Simulation summary

r2SCAN+rVV10 run on an adatom of F on free-standing monolayer 1T-ZrS2 (remark: the same atoms are lower as another defect; such values missed their lab check) finished: ε(1-/1+) − E_v = 0.08 eV, E_c − ε(1-/1+) = 1.46 eV, charge-state transition energy E(+1/-1) on the absolute vacuum scale = -6.72 eV
r2SCAN run on Si3Ge (P-4m2) with P on 1.56% of the Ge sites (1.9×10²⁰ cm⁻³), ordered alloy, periodic array of neutral dopants, at the undoped r2SCAN lattice, no spin-orbit coupling (remark: not checked against measurements; the sampled k-points may miss some valleys) finished: E_F − E_CBM of the pure host at equal electron concentration with a homogeneous compensating background charge = 0.225 eV
HSE06-D3(BJ)//r2SCAN+rVV10 run on Si(111), with one H on each top Si atom, etch step (*Si)GeH3 + HF(g) + H2O(g) → *SiH + GeH3F(g) + H2O(g) (HF breaking the last Ge-Si back bond, with H2O as the proton's relay), 1.15 nm² cell (remark: r2SCAN+rVV10 missed its lab check on barriers; the saddle covers only part of the step) finished: energy barrier from the adsorbed reactants to the transition state = 1.96 eV, energy of the transition state with respect to the infinitely separated reactants = 1.28 eV, energy barrier for the back reaction from the adsorbed product complex = 1.61 eV
HSE06 run on •Si≡Si_2O centre near the interface of Si(001)/SiO2/La:HfO2, 0.4 Å from the bottom SiO2/Si(001) interface (interface 4), on the Si side (remark: one site in one model) finished: spin-only total magnetic moment of the supercell, charge state 0 = 1 μB, nearest-neighbor distance of the Si atom, to O, charge state 0 = 1.658 Å, IAO partial charge on Si (charge state 0) = 0.54 e, max. Hirshfeld spin per atom (Si, q = 0) = 0.60 μB
LAK run on ZrPd [Cmcm], r2SCAN structure, axes a < c < b (remark: the lattice has imaginary phonons at 295 K in one or more functionals) finished: mean Fermi velocity v_F = 4.45 ×10⁵ m/s
ωB97M-V/C-PCM//B3LYP-D4 run on breaking of the Ga-N bond in [Ga(OH)3-NH2]⁻ (a model cluster for GaN under alkaline conditions) by H3PO4 in aqueous solution, explicit solvation by 3 further H2O, 1 mol dm⁻³ etchant, mechanism in which the metal first coordinates the new ligand (remark: this method missed its lab check; the change with temperature is unreliable; the metal has fewer neighbors than in many solids, so may react far more easily than its film; the metal may hold too few waters; ωB97M-V's barriers on metals are below measured ones) finished: log10 k (Eyring, per bond, k in s⁻¹, 80 °C, 1 M etchant) = 9.6, log10 k (Eyring, per bond, k in s⁻¹, 160 °C, 1 M etchant) = 10.2
PBEsol run on NbNiTe5 [Cmcm], relaxed using the r2SCAN functional, a the shortest axis and c the longest (remark: without dispersion, so weakly bound layers or chains may lie too far apart) finished: ρλ along the a axis at constant λ = 21.5 ×10⁻¹⁶ Ω m², b-axis ρ₀λ figure of merit in the constant-mean-free-path approximation = 160 ×10⁻¹⁶ Ω m², c-axis ρ₀λ figure of merit in the constant-mean-free-path approximation = 30.8 ×10⁻¹⁶ Ω m², ρλ (constant λ, from direction-averaged σ) = 35.2 ×10⁻¹⁶ Ω m²
r2SCAN ΔSCF on r2SCAN+rVV10 geometries run on am-HfO2 with a surface OH concentration of 6.7 per nm², F atom (bonded to C; one of 5 alike) of intact adsorbed hexafluoroacetylacetone (enol), surface concentration Γ = 0.84 nm⁻² (remark: its lab check passed, but had no case like this; one small patch, and a learned potential made the glass; at best metastable, as a reacted form is lower; a bond of the surface opens) finished: F 1s XPS binding energy referred to the vacuum level of the surface before adsorption and calibrated to a single measured peak = 692.98 eV
RPBE ΔSCF on r2SCAN+rVV10 geometries run on W(110) (clean surface), surface W atom (bonded to 10 W, and to S of the adsorbate; level with the adsorbate-free surface's top heavy atom; one of 2 alike) beside intact adsorbed PhSH, surface concentration Γ = 0.88 nm⁻² (remark: its lab check passed, but had no case like this; at best metastable, as a reacted form is lower) finished: W 4f7/2 binding energy (referenced to the Fermi level, calibrated to one measured line) = 31.13 eV, ΔBE(W 4f7/2) vs. the substrate peak = -0.26 eV
HSE06 on r2SCAN geometries run on amorphous In-Ga-Zn oxide (In:Ga:Zn = 10:1:1), O atom (bonded to 2 In and 1 Ga; 2.69 Å from the defect) at an O vacancy holding two H (charge 0; as two H on metals; the missing O was bonded to 3 In; nearest metals In at 1.7 Å, In at 2.3 Å, In at 2.3 Å, In at 3.1 Å and In at 3.6 Å) (remark: such values missed their lab check; a learned potential made the glass) finished: ¹⁷O C_Q = 4.58 MHz
r2SCAN+rVV10 run on amorphous Al2O3 film surface with an areal OH density of 7.2/nm², reaction O-H* + WCl5 → O-WCl4* + HCl, 1.11 nm² of surface per supercell (remark: not checked against measurements; one patch of a glass that a learned potential made; the slab has a lower form) finished: reaction energy from the separated reactants to the adsorbed products = -2.12 eV, net reaction energy with reactants and products at infinite separation = -1.63 eV, product desorption energy = 0.49 eV
B3LYP-D4/C-PCM with 12 explicit outer waters run on aqueous [In(C2H4NO2)2(H2O)2]⁺, octahedral, singlet, ligand bound by 2 amine N and 2 carboxyl O; ligand, in any protonation state: glycinate finished: average bond distance between In and the carboxyl O of the ligand = 2.210 Å, mean indium–amine nitrogen bond length = 2.234 Å, mean indium–oxygen distance for inner-sphere water ligands = 2.236 Å, number of hydrogen bonds donated to outer-sphere water molecules = 7, n_HB accepted from outer-shell waters = 6